crystal  space group  case  theory  remark  result  experiment
Pd7Cu  Fm-3m, No. 225  -  GGA-PBEsol  -  lowest optical phonon at the zone centre (negative if imaginary) 98.35 cm⁻¹  -
NbPtAl2  P4/mmm, No. 123  under uniaxial strain of -1.5% in the [001] direction  HSE  -  volume 15 Å³/atom  -
D023 Pd3In  -  -1% biaxial strain parallel to (100)  PET-MAD-S 1.6 (machine-learned potential)  without LO-TO splitting  highest zone-center phonon 202 cm-1  -
Cu2InAlSe3S  P1  -  HSE  -  lowest optical phonon at the zone centre (negative if imaginary) 61.73 cm⁻¹  -
In2GaTe2Se  P-3m1, No. 164  -1.5% biaxial strain parallel to (11-20)  r2SCAN+SOC  -  energy relative to the unstrained cell 2.934 meV/atom; mean in-plane stress, positive in tension -1.191 GPa  -
ordered BaSe0.8Te0.2  I4/m, No. 87  -  PET-OMat-S+D3(BJ) (machine-learned potential)  -  volume 37 Å³/atom  -
Sc3In2GaN6  P3m1, No. 156  applied [1-100]–[0001] shear of +2.25%  LC-ωPBE  -  computed smallest direct gap 7.291 eV  -
ScRh2PtB  P4/mmm, No. 123  lattice parameters set to ScRh2NiB values  HSE  without LO-TO splitting  highest zone-center phonon 895 cm-1  -
ordered SrGa1.5Al0.5  P-6m2, No. 187  -  r2SCAN-L  -  volume 26 Å³/atom  -
TiV2N  P4/nmm, No. 129  -  SevenNet-l3i5 (machine-learned potential)  -  lowest optical phonon at the zone centre (negative if imaginary) 54.84 cm⁻¹  -
Ba2RhTaO6  Fm-3m, No. 225  -  PET-MAD-S 1.6 (machine-learned potential)  -  shear modulus (Hill average) 101.8 GPa; Young's modulus (Hill average) 253.8 GPa; elastic constant C11 343.7 GPa; elastic constant C12 78.57 GPa; elastic constant C44 85.20 GPa; Poisson's ratio (Hill average) 0.247  -
C15 NbCr2  Fd-3m  +1.5% biaxial strain in the (001) plane, other dimensions held  HISS  -  density of states within about 0.2 eV of the Fermi level 0.495 states/eV per atom; energy relative to the unstrained cell 9.573 meV/atom; mean in-plane stress, positive in tension 7.244 GPa  -
Ti5Pt3  P-4m2  -  EAM (force field)  -  shear modulus (Hill average) 33.18 GPa; Young's modulus (Hill average) 92.83 GPa; elastic constant C11 258.7 GPa; elastic constant C12 90.72 GPa; elastic constant C13 101.5 GPa; elastic constant C33 273.4 GPa  -
BaGa2Se2Te2  Cccm, No. 66  -  GGA-PBEsol  without LO-TO splitting  highest zone-center phonon 258 cm-1  -
chalcopyrite ZnGeP2  I-42d  +1.2% biaxial strain in the (001) plane  HSE  -  computed band gap 1.9 eV  unstrained ZnGeP2 (chalcopyrite, I-42d): band gap = 2.2 eV (298 K)
cristobalite-type PNO  I212121, No. 24  -  HSE  -  computed band gap 6.8 eV  -